First-principles data

| compound | symmetry | case | method | remark | result | measured |
|---|---|---|---|---|---|---|
| RbTiSe2 | C2/c | (001) surface, 11.0 Å film | GAM | - | ionization energy 3.87 eV | - |
| MgPt3Ga3 | R-3 | (10-11) surface, 11.0 Å film | r²SCAN | - | density of states within about 0.2 eV of the Fermi level 0.300 states/eV per atom | - |
| monoclinic PtNiGe2 | P2_1/m | - | rev-vdW-DF2 | - | density of states within about 0.4 eV of the Fermi level 0.357 states/eV per atom | - |
| orthorhombic V3Cu | Cmmm | (010)-oriented surface, thickness t = 7.8 Å | PBEsol | - | work function 4.58 eV | - |
| tetragonal Co2CuAl3 | P4/mmm | (101)-oriented surface, thickness t = 5.4 Å | r²SCAN | - | spin polarisation near the Fermi level 19.02 %; largest spin moment on one atom 1.589 μB | - |
| IrSbS | Pca21 | (010) surface, 12.0 Å film | HSE06 | - | surface energy 1.71 J/m2 | - |
| monoclinic Cs3RbCu2P2 | Pm | neutral Rb vacancy defect (Vac_Rb), 32-atom supercell, referenced to the pure elements | LDA | doubtful: it includes the strain energy of another functional's geometry | formation energy 0.98 eV | - |
| KMnCl3 | P-1 | - | LDA | - | largest spin moment on one atom 4.496 μB | KMnCl3 (orthorhombic, Pnma): ordered moment 3.78 μB (for Mn, 1.4 K) |
| tetragonal Zr2Au2In | P4_2/mnm | - | PBEsol | - | density of states within about 0.4 eV of the Fermi level 0.591 states/eV per atom; shear modulus (Hill average) 61.89 GPa; Young's modulus (Hill average) 161.9 GPa; elastic constant C11 202.8 GPa; elastic constant C12 103.6 GPa; elastic constant C13 105.7 GPa | - |
| Y8GeAs4S3 | R-3m | Sb substituting for As (site 2 of 2), 1 in 8 | HSE06 | - | density of states within about 0.4 eV of the Fermi level 0.201 states/eV per atom | - |
| WRh2Co | - | (100) film, about 8 Å thick ({0001} on the underlying hexagonal axes) | GAM | - | net magnetic moment 0.30 μB/atom | - |
| orthorhombic lanthanum cobaltate | Pnma | (100)-oriented surface, thickness t = 10.6 Å | PBEsol | - | density of states within about 0.2 eV of the Fermi level 0.621 states/eV per atom; spin polarisation near the Fermi level -65.94 %; largest spin moment on one atom 1.498 μB | - |
| LiSrZnF6 | P312 | (11-20) surface, 7.7 Å film | HSE12s | - | work function 9.99 eV | - |
| hexagonal Nb3S4 | P6_3/m | Li substitutional on Nb (Li_Nb), substituted fraction x = 1/12 | LDA | - | density of states within about 0.4 eV of the Fermi level 0.418 states/eV per atom | - |
| rhombohedral SrIn2P2 | R-3m | Cd substitutional on In (Cd_In), substituted fraction x = 1/14 | LDA | doubtful: it includes the strain energy of another functional's geometry | substitution energy 0.43 eV | - |
| LiFePb2O6 | R3 | neutral Pb vacancy (site 2 of 2), 40-atom cell | r²SCAN | - | mean outward shift of the defect site's first shell of neighbours 0.120 Å; largest shift of a host atom 0.223 Å | - |